Simulation summary

| Formula | System | Method | Remark | Work function [eV] |
|---|---|---|---|---|
| SrHfTe6 | sheet, +2% biaxial strain in its plane | BLYP | doubtful | 5.38 |
| CrSe2 | nanosheet | GGA-PBE | not the ground state | 5.52 |
| ordered Hf0.5Zr0.5SnTe4 | nanosheet, biaxially strained in plane by +1.5% | rSCAN | - | 5.39 |
| VSnS4 | sheet, -1% uniaxial strain in its plane, at right angles to a shortest lattice vector | GGA-PBE | - | 5.91 |
| ZnIn2S4 | nanosheet | GGA-PBE | doubtful | 4.39 |
| WPt2S6 | nanosheet | RPBE | - | 4.83 |
| ordered Hf0.5Zr0.5SeTe | nanosheet | DFT-LDA | doubtful | 5.05 |
| FeCl2 | sheet | DFT-LDA | - | 5.68 |